We ran RPBE//rev-vdW-DF2 on TiF4 on Al-terminated γ-TiAl(110) (remark: the same calculation in rev-vdW-DF2 missed its lab check) and found that its adsorption energy (negative if bound) is -1.49 eV and its formation energy (against Ti(s), HF(g) and H2(g)) is -7.18 eV. When dissociative electron ionisation of an isolated CClBr2 molecule into CBr2⁺, atomic chlorine and 2 outgoing electrons is calculated with CCSD(T)//ωB97X-D3(BJ) (remark: not checked against measurements), the thermochemical threshold energy at 0 K is 11.69 eV. We ran HSE06 on r²SCAN geometries on an O atom (bonded to 2 In and 1 Zn; 3.13 Å from the defect) at an O vacancy holding one H (charge -1; as H on metal; the missing O was bonded to 1 Ga and 3 Zn; nearest metals Zn at 1.8 Å, Zn at 1.9 Å, Zn at 2.0 Å, Ga at 3.0 Å and In at 3.3 Å) in amorphous InGaZnO4 (remark: such values missed their lab check; a learned potential made the glass; it may ionize in a larger cell; metals trap two of the electrons, and in HSE06 such forms are almost never as stable as charge +1) and found that its quadrupole coupling C_Q of ¹⁷O is 4.51 MHz. When the gas-phase ion-pair formation e⁻ + AlCl3(SMe2) → AlCl2(SMe2)⁺ + Cl⁻ + e⁻ is calculated with PBE0-D3(BJ)//ωB97X-D3(BJ) (remark: not checked against measurements), the thermochemical threshold energy at 0 K is 7.68 eV. When (CH3)3CNH2* + O* → CH3C(CH2)(CH3)NH2* + OH* on Mo(110) is calculated with harmonic transition-state theory on optB88-vdW//rev-vdW-DF2 (remark: the same calculation in rev-vdW-DF2 missed its lab check on barriers), the log10 of the forward rate constant in s⁻¹ (200 °C, per site at unit coverages) is -3.3, the log10 of the forward rate constant in s⁻¹ (300 °C, per site at unit coverages) is -0.7, the log10 of the forward rate constant in s⁻¹ (400 °C, per site at unit coverages) is 1.2 and the log10 of the backward rate constant in s⁻¹ (300 °C, per site at unit coverages) is 5.5. We ran transition-state theory on rev-vdW-DF2//r²SCAN+rVV10 on the reaction MoCl5 → MoCl4* + Cl* (opening one of the surface's Si-N bonds) on amorphous Si3N4 slab terminated by F (4.3 per nm²) and NH (4.3 per nm²) (surface cell area 1.16 nm², p = 10 Pa) (remark: this method missed its lab check on sticking probabilities; its edge-sharing tetrahedra may be unusually reactive; one patch of a glass that a learned potential made; the slab has a lower form; with estimated vibrations) and found that its log10 of the rate constant of the reaction from the adsorbed state in s⁻¹ (250 °C) is 9.3. We ran ωB97M-V//r²SCAN+rVV10 on the ligand transfer F* + SiCl2(CH3)2 → Cl* + SiFCl(CH3)2, which hands Cl to a top Y atom (originally bonded to 8 F) on YF3 surface with (010) orientation (surface unit cell of 1.66 nm²) (remark: r2SCAN+rVV10 missed its lab check on barriers; a higher saddle may lie on the way; the saddle covers only a later part of the step) and found that its activation barrier (from the adsorbed state) is 0.57 eV, its transition-state energy (relative to the separated reactants) is -0.05 eV and its overall barrier (largest rise from any state to a later one, desorption included) is 0.77 eV. When the reaction AlH(CH3CH(CH3)O)* → AlH* + CH3CH(CH3)O* on Al-terminated Al3Ti(110) is calculated with optB88-vdW//rev-vdW-DF2 (remark: the same calculation in rev-vdW-DF2 missed its lab check; the saddle has no imaginary mode on a rigid slab), the activation barrier from the adsorbed reactant is 0.54 eV. Experimentally, CoSi (P213) has a work function of 4.87 eV (polycrystal). When the (210) face of cobalt monosilicide (CoSi) in P2_13, No. 198 (outer planes as cut: CoSi/CoSi/CoSi/Si at depths of 0.0/1.4/1.6/1.7 Å) is calculated with optB88-vdW//rev-vdW-DF2 (remark: not checked against measurements), the work function is 4.64 eV. We ran scalar-relativistic r²SCAN on an isolated pair of neutral Ne and Au atoms (lowest electronic state found, relative to the separate atoms) (remark: not checked against measurements) and found that its interaction energy (2 Å apart) is 1.174 eV, its interaction energy (2.2 Å apart) is 0.542 eV, its interaction energy (2.4 Å apart) is 0.243 eV, its interaction energy (2.6 Å apart) is 0.098 eV and its interaction energy (2.8 Å apart) is 0.029 eV. We ran HSE06 on the Cu–N complex (Cu_i–N_O) in baddeleyite-type hafnium oxide (charge-state-specific ground-state geometry) (remark: not checked against measurements) and found that its transition level above valence band (+2/+1) is 1.60 eV, its pressure coefficient of the transition level's height above the valence band (+2/+1) is 0 meV/GPa and its pressure coefficient of the transition level's depth below the conduction band (+2/+1) is 1 meV/GPa. We ran r²SCAN+rVV10 on an isolated slab with 6 metal-atom layers built from bulk P42/nmc ZrO2 in the (110) orientation (Miller indices referred to a 3.6 × 3.6 × 5.2 Å cell, 2 HCl adsorbed per 26 Å² surface cell on each side) (remark: not checked against measurements; it may have no barrier to the lower form; only metastable) and found that its spacing between cation layers 1 and 2 (counted from the surface, mean of both faces) is 2.515 Å, its spacing between cation layers 2 and 3 (counted from the surface, mean of both faces) is 2.560 Å and its spacing between cation layers 3 and 4 (counted from the surface, mean of both faces) is 2.547 Å. We ran r²SCAN with semicore states on an O atom (bonded to 2 Ga and 2 Zn at 1.87 to 2.14 Å) in amorphous In-Ga-Zn oxide (In:Ga:Zn = 3:1:2) (defect-free, quenched sample 5) (remark: such values missed their lab check; a learned potential made the glass) and found that its quadrupole coupling C_Q of ¹⁷O is 3.40 MHz. When the reaction O-[C3H9Si]* + Ru(acac)3 → O-Ru(acac)2* + [C3H9Si]acac (Ru(acac)3 = tris(acetylacetonato)ruthenium) at a full inhibitor layer of (dimethylamino)trimethylsilane (bound by SiMe3(NMe2) + H* → SiC3H9* + C2H7N; 0.7 per nm²) on methylated amorphous SiO2 (a model of SiOCH), with 2.8 Si-CH3 and 1.4 OH per nm² (1.45 nm² cell, gas at 10 Pa) is calculated with transition-state theory on HSE06-D3(BJ)//r²SCAN+rVV10 (remark: not checked against measurements; a higher saddle may lie on the way; crowded by its periodic images; from a constrained structure, not a true saddle; one patch of a glass that a learned potential made; the slab may have a lower form; with estimated vibrations), the log10 of the rate constant of the reaction from the adsorbed state in s⁻¹ (250 °C) is -19.0. We ran harmonic transition-state theory on rev-vdW-DF2 on CH3NC(CH3)NCH2* + O* → CH3NC(CH3)NCH* + OH* on Ru(10-11) (remark: this method missed its lab check on barriers) and found that its log10 of the forward rate constant in s⁻¹ (200 °C, per site at unit coverages) is 0.3, its log10 of the forward rate constant in s⁻¹ (300 °C, per site at unit coverages) is 2.6, its log10 of the forward rate constant in s⁻¹ (400 °C, per site at unit coverages) is 4.2 and its log10 of the backward rate constant in s⁻¹ (300 °C, per site at unit coverages) is 3.0. When lone silver atom on a free-standing one-layer 1T-HfS2 membrane with one missing S atom in the top face is calculated with rev-vdW-DF2 on r²SCAN+rVV10 geometries (remark: not checked against measurements), the barrier to pass through the sheet from where it lands (from above) is 3.14 eV and the barrier to pass through the sheet from where it lands (from below) is 1.19 eV. We ran HSE06 on r²SCAN geometries on an O atom (bonded to 1 In and 3 Zn; 3.30 Å from the defect) at an O vacancy holding one H (charge +1; as H on metal; the missing O was bonded to 4 Zn; nearest metals Zn at 2.1 Å, Zn at 2.3 Å, Zn at 2.4 Å, Zn at 2.6 Å and Zn at 3.3 Å) in amorphous In-Ga-Zn oxide (In:Ga:Zn = 1:1:4) (remark: such values missed their lab check; a learned potential made the glass; includes a lasting rearrangement of the glass; the sign means little, as η is near 1) and found that its quadrupole coupling C_Q of ¹⁷O is 2.04 MHz. When W in place of one Zr atom 4.6 Å below the Si-terminated ZrSi2(021) surface (axes c < a < b) is calculated with RPBE on rescaled rev-vdW-DF2 geometries (remark: the same calculation in rev-vdW-DF2 missed its lab check on pure metals), the substitution energy (W taken from solid W, Zr returned to solid Zr) is 2.28 eV. When perovskite-phase SrTiO3 ((110) film at +1% biaxial strain, space group Cc, pseudocubic axes a ≤ b) is calculated with LDA (remark: not checked against measurements; the cell is polar, so this may be a frozen ferroelectric's response; omits the quantum motion that keeps real SrTiO3 non-polar), the ionic polarization from formal charges is 9.1 μC/cm². When interstitial H in boron carbide (B4C) in Cm, No. 8 (each chemical potential set to the energy per atom of the pure element) is calculated with r²SCAN with HSE06 band edges (remark: a lower state may be missing; not checked against measurements), the formation energy with Fermi level in mid gap is 1.72 eV and the most stable charge with Fermi level in mid gap is 1 e. When the band of the Hf-O stretch of O bonded to Hf and Si (mixed with the motion of the slab's own bonds; one mode per cell) at the reacting site after the step O-H* + Hf(NEtMe)4 → O-Hf(NEtMe)3* + HNEtMe on Si(100)-(2×1), with one OH and one H on each dimer, and every OH on the same side of the row (1.2 nm² cell) is calculated with PBEsol (remark: not checked against measurements; the product may have lower forms; rough, from few k-points), the infrared intensity (per cell, summed over both in-plane directions) is 8.1 km/mol. When a Pb substitutional on Si in 3C-silicon carbide in F-43m, No. 216 (electrically neutral, 1x10^20 defects/cc) is calculated with PBEsol (partly with r²SCAN force constants) + T-matrix and Boltzmann transport (remark: the same calculation in r2SCAN missed its lab check; from a small supercell, whose images affect the defect strongly), the mean phonon-defect scattering rate from the force-constant change alone (2 THz) is 0.028 ns⁻¹, the mean phonon-defect scattering rate from the force-constant change alone (3 THz) is 0.20 ns⁻¹, the mean phonon-defect scattering rate from the force-constant change alone (4 THz) is 1.0 ns⁻¹, the mean phonon-defect scattering rate from the force-constant change alone (6 THz) is 17 ns⁻¹, the mean phonon-defect scattering rate from the force-constant change alone (8 THz) is 83 ns⁻¹ and the mean phonon-defect scattering rate from the force-constant change alone (12 THz) is 23 ns⁻¹. We ran PBE0-D3(BJ) on gaseous BCl3(NMe3) and found that its dipole moment is 6.54 D, its HOMO energy is -7.84 eV, its theoretical HOMO-LUMO gap is 7.32 eV, its zero-point energy is 349.9 kJ/mol, its standard entropy at 298 K is 394 J/(mol K) and its harmonic wavenumber of the strongest infrared band is 797 cm-1. We ran rev-vdW-DF2 on free-standing monolayer 2H-MoTe2 with O replacing Te next to a vacancy of Te in the opposite Te plane (remark: such values missed their lab check) and found that its transition level above valence band (+2/+1) is -0.51 eV, its transition level below conduction band (+2/+1) is 1.62 eV, its transition level relative to the vacuum level (+2/+1) is -5.59 eV, its transition level above valence band (+1/0) is -0.19 eV, its transition level below conduction band (+1/0) is 1.30 eV and its transition level relative to the vacuum level (+1/0) is -5.27 eV. When the gas-phase reaction [Au(Me-amd)]2 → 2 Au(Me-amd) (Me-amd: N,N'-dimethylacetamidinato) is calculated with ωB97M(2)//PBE0-D3(BJ) (remark: not checked against measurements), the dissociation enthalpy at 298 K is 499.9 kJ/mol. We ran ωB97M-V//r²SCAN+rVV10 on SiMe3(NMe2) adsorbed on Ge(100)-(2×1), with one OH and one H on each dimer, and every OH on the same side of the row (coverage 0.78 per nm², intact) (remark: not checked against measurements) and found that its adsorption energy (negative if bound) is -0.79 eV. When the gas-phase reaction TiCl3(NHEt) → TiHCl3 + HN=CHMe is calculated with transition-state theory on ωB97M-V//PBE0-D3(BJ) (remark: not checked against measurements; the saddle lies below the separated products), the log10 of the high-pressure rate constant in s⁻¹ (200 °C) is -7.5, the log10 of the high-pressure rate constant in s⁻¹ (300 °C) is -3.9 and the log10 of the high-pressure rate constant in s⁻¹ (400 °C) is -1.4. When the etch step (*Br)2(*O)3AlBr → the surface without it + AlBr3(g) (AlBr3 leaving; once the site has reacted with 3 HBr) on pristine (0001) facet of α-Al2O3 (1.37 nm² supercell) is calculated with r²SCAN+rVV10 (remark: not checked against measurements; other bonds change too; the products lie above the transition state; the saddle covers only part of the step), the overall barrier (largest rise from any state to a later one, desorption included) is 5.86 eV. When the gas-phase dissociation Al(nPr)Cl → Al(nPr) + Cl is calculated with PBE0-D3(BJ)//ωB97X-D3(BJ) (remark: not checked against measurements), the bond dissociation energy at 0 K is 3.82 eV. We ran scalar-relativistic LDA on the copper–platinum neutral-atom pair in isolation (collision treated classically, repulsive wall only, lowest state found, as a function of relative translational energy) (remark: not checked against measurements) and found that its momentum-transfer cross section (at 100 eV) is 4.31 Å², its momentum-transfer cross section (at 300 eV) is 2.82 Å², its momentum-transfer cross section (at 1000 eV) is 1.63 Å² and its momentum-transfer cross section (at 3000 eV) is 0.921 Å². When the gas-phase dissociative electron attachment e⁻ + Si(nPr)F2 → Si(nPr)F + F⁻ is calculated with ωB97M-V//ωB97X-D3(BJ) (remark: not checked against measurements), the thermochemical threshold energy at 0 K is 1.70 eV. When HCN(aq) ⇌ H⁺(aq) + CN⁻(aq) (ligand, in any protonation state: cyanide) is calculated with r²SCAN-D4/SMD//B3LYP-D4 with 12 explicit outer waters (remark: the method's mean absolute error on like measurements is 2.0 log units), the pKa at 25 °C is 5.8.